Calculated properties

Task: estimate the GGA-PBEsol result for Pb_{Al} (next to 6 Al, 3 Co, 2 Ni and 3 Ru) in RuCoNiAl3 (P3m1) (1 in 18) (remark: doubtful: two programs disagree under PBEsol).
Answer: substitutional energy 3.56 eV

Q: What does r²SCAN+SOC give for Ca substituting for Mg (site 1 of 2) in Mg3HfZr12 (P4/mmm) (1 in 6) (remark: doubtful: it includes the strain energy of another functional's geometry)?
A: The substitutional energy is 1.71 eV.

Q: What does GGA-PBEsol give for Se_{P} in BaGaP2O8 (C2/m) (1 in 8)?
A: The substitutional energy is 4.50 eV.

Q: What does PET-OMat-S (machine-learned potential) give for Hg_{Zn} in VNi2Zn (P4/mmm) (1 in 8)?
A: The substitutional energy is 1.40 eV.

Task: estimate the GGA-PBEsol result for H_{O} in Ba2ZrRuO6 (I4/mmm) (1 in 18).
Answer: substitutional energy 3.20 eV

Q: What does MACE-MPA-0 (machine-learned potential) give for Sb substituting for Te (site 2 of 3) in Ti2Pt2Se5Te3 (P3m1) (1 in 9) (remark: doubtful: it includes the strain energy of another functional's geometry)?
A: The substitutional energy is 0.15 eV.

Q: What does GGA-PBEsol give for Li_{Zn} in LaZnSi (P-6m2) (1 in 8)?
A: The substitutional energy is 0.68 eV.

Task: estimate the GGA-PBEsol result for Na_{Ba} (12-fold site) in Ba3Ti4O9 (R-3m) (1 in 6) (remark: doubtful).
Answer: substitutional energy 1.49 eV

Q: What does HSE give for Ru substituting for Mg in akimotoite (MgSiO3) (R-3) (1 in 14)?
A: The substitutional energy is 5.36 eV.

Task: estimate the r²SCAN+rVV10 result for Mn_{Pt} in Pt3In7 (Im-3m) (1 in 12).
Answer: substitutional energy 2.04 eV

Task: estimate the GGA-PBEsol result for Ca substituting for La in La3Pt4 (R-3) (1 in 12).
Answer: substitutional energy 0.61 eV

Q: What does r²SCAN give for Cd substituting for Al in V6AlSn (Pm-3) (1 in 4)?
A: The substitutional energy is 1.61 eV.

Task: estimate the r²SCAN result for Rh_{Mn} in Heusler MnCo2Si (1 in 8).
Answer: substitutional energy 1.50 eV

Task: estimate the HSE result for Rb substituting for Cs in Cs2NaErF6 (I4/mmm) (1 in 6) (remark: not the ground state; doubtful: the cell isn't fully relaxed).
Answer: substitutional energy -0.40 eV

Task: estimate the LDA result for Sb substituting for Cd in Mg2CdZnSe4 (P3m1) (1 in 4) (remark: doubtful: it includes the strain energy of another functional's geometry).
Answer: substitutional energy 2.63 eV

Q: What does LDA give for vanadium on the Ti site in NiAs-type TiS (1 in 18) (remark: doubtful: it includes the strain energy of another functional's geometry)?
A: The substitutional energy is 1.15 eV.